{"compound": "Pt3In5Al", "space_group": "P3m1, no. 156", "method": "PBEsol", "cell parameter a [Å]": 4.415, "c-axis length [Å]": 11.13}
{"compound": "V2RuCoSi2", "space_group": "Pmn21", "system": "(100) surface, 5.5 Å film", "method": "RPBE", "remark": "doubtful: it includes the strain energy of another functional's geometry", "surface energy σ [J m⁻²]": 2.52}
{"compound": "Hf2NbN3", "space_group": "Immm, no. 71", "method": "PBEsol", "cell parameter a [Å]": 3.160, "cell parameter along the b axis [Å]": 4.450, "c-axis length [Å]": 9.501, "D_calc [g/cm3]": 12.23, "average distance from each atom to its closest neighbor [Å]": 2.217, "minimum distance between any two atoms [Å]": 2.209}
{"compound": "B2 CoFe", "space_group": "Pm-3m, no. 221", "system": "(110) face, film thickness 12.1 Å", "method": "PBE", "surface energy σ [J m⁻²]": 2.30}
{"compound": "Cd6SeSTe4", "space_group": "P3, no. 143", "method": "GLLB-SC", "electron band mass [m_e]": 0.10}
{"compound": "KBa2AsBr2", "space_group": "Amm2, no. 38", "system": "Sr on the Ba site, 1 out of 8", "method": "PBE", "substitution energy [eV]": 0.17}
{"compound": "ordered Zr0.5Ti0.5O2", "space_group": "Pmn21, no. 31", "system": "(100) face, film thickness 7.8 Å", "method": "PBEsol", "average distance from each atom to its closest neighbor [Å]": 1.849, "film thickness measured between the outermost atomic centers [Å]": 6.211, "minimum distance between any two atoms [Å]": 1.790}
{"compound": "Ta3NbN4O4", "space_group": "Cm, no. 8", "method": "vdW-DF-cx", "remark": "doubtful", "electron band mass [m_e]": 0.92}
{"compound": "TiSi", "system": "(010) film, ~7 Å thick, outermost Si replaced by Cu", "method": "AM05", "DOS near E_F (about ±0.2 eV) [states/eV per atom]": 1.090, "maximum site-projected spin moment [μ_B]": 0.004}
{"compound": "GaAl4As3Sb2", "space_group": "Cm, no. 8", "method": "HSE06@PBE", "theoretical largest gap near E_F [eV]": 0.975, "theoretical E_gap (HOMO-LUMO) [eV]": 0.975}
{"compound": "CoNiSi2", "space_group": "P21", "system": "(001) surface, 4.4 Å film", "method": "PET-OMat-S (machine-learned potential)", "surface energy σ [J m⁻²]": 1.27}
{"compound": "oP10-FeB4", "method": "PBEsol", "formation energy [eV/atom]": -0.21}